Calculated properties

Compound, Symmetry, System, Method, Result
wurtzite AlN, P63mc, "S on N's site next to Sc on Al's site, charge 0, spin 1/2, about Cs symmetry, nucleus: N with 4 Al at 1.87 to 1.91 Å, 5.34 Å from the atom with the most spin", HSE06, ¹⁴N NQCC 0.36 MHz; asymmetry parameter of the electric-field-gradient (EFG) tensor 0.89; Voronoi atomic spin population ρ 0.004 electrons; net s-electron spin within the atom's projector augmented-wave sphere 0.001 electrons; p-orbital spin population in the atom's PAW sphere 0.002 electrons
h-boron nitride, P63/mmc, "Si substitutional on B adjacent to a B monovacancy, at the measured lattice, charge -1, spin 1/2, about C1 symmetry, nucleus: N with 3 B at 1.44 to 1.47 Å, 2.44 Å from the atom with the most spin", r2SCAN on HSE06 geometries, ¹⁴N NQCC -0.10 MHz; Voronoi atomic spin population ρ 0.031 electrons